DFT results

- intermetallic NbPt3 in P2_1/m: r²SCAN root mean square Fermi velocity 3.39 10⁵ m/s